First-principles data

* rock-salt SrO: PET-OMat-S (machine-learned potential) v_L (polycrystal) 5.673 km s⁻¹, isotropic aggregate V_S 3.364 km s⁻¹, Debye temperature from elastic wave velocities 426.3 K [experiment: longitudinal speed of sound 5.817 km/s (rock salt, single crystal, 298 K, Hill average from single-crystal constants, ultrasonic pulse), transverse speed of sound 3.43 km/s (300 K, Hill average of single-crystal elastic constants), Debye temperature 438.5 K (rock salt, 296 K, from elastic constants, Hill average of single-crystal elastic constants, ultrasonic pulse)]
* FeIr3 in I4/mmm: r²SCAN v_L (polycrystal) 5.305 km s⁻¹, isotropic aggregate V_S 2.970 km s⁻¹, Debye temperature from elastic wave velocities 410.5 K
* VCrB4 in Pmma: PBEsol v_L (polycrystal) 10.27 km s⁻¹, isotropic aggregate V_S 6.318 km s⁻¹, Debye temperature from elastic wave velocities 1058 K
* Pb2AlTaO6 in Fm-3m: SevenNet-0+D3(BJ) (machine-learned potential) v_L (polycrystal) 5.545 km s⁻¹, isotropic aggregate V_S 2.972 km s⁻¹, Debye temperature from elastic wave velocities 429.4 K